Computed values

crystal & space group & case & method & result \\
\hline
orthorhombic N$_4$Sc$_3$Zr & Cmmm & constrained to the Sc$_3$TiN$_4$ lattice & r2SCAN & nearest-neighbor distance averaged over all atoms 2.207 Å; average Zr-site bond length (6 nearest neighbors) 2.210 Å \\
Zn$_4$Cu$_6$VTa & I4/mmm, #139 & under +3.6% shear between [110] and [001] & r2SCAN & nearest-neighbor distance averaged over all atoms 2.556 Å; shortest Ta–neighbor distance in the first coordination shell 2.656 Å; maximum first-shell bond length around tantalum 2.720 Å \\
trigonal GeSe$_3$Sr$_2$ & P-3m1 & constrained to the Sr$_2$SnSe$_3$ lattice & PBEsol & nearest-neighbor distance averaged over all atoms 3.040 Å; average Ge-site bond length (6 nearest neighbors) 2.949 Å \\
orthorhombic HfSe$_4$Ti & Pmn2$_1$ & constrained to the HfTiS$_4$ lattice & r2SCAN & nearest-neighbor distance averaged over all atoms 2.450 Å \\
cubic Cr$_4$NbTa & F-43m & constrained to the HfNbCr$_4$ lattice & r2SCAN & nearest-neighbor distance averaged over all atoms 2.610 Å; average Ta-site bond length (16 nearest neighbors) 2.926 Å \\
orthorhombic NY$_3$Zn & Pmmm & constrained to the MgY$_3$N lattice & r2SCAN & nearest-neighbor distance averaged over all atoms 2.640 Å; average Zn-site bond length (12 nearest neighbors) 3.489 Å \\
BaPd2Si & R-3m & on the lattice of BaPd2Ga & r2SCAN & nearest-neighbor distance averaged over all atoms 2.755 Å; average Si-site bond length (6 nearest neighbors) 2.591 Å \\
monoclinic Ag$_2$O$_4$Rb$_2$Th & C2/m & constrained to the Rb$_2$Na$_2$ThO$_4$ lattice & r2SCAN & nearest-neighbor distance averaged over all atoms 2.338 Å; average Ag-site bond length (4 nearest neighbors) 2.470 Å \\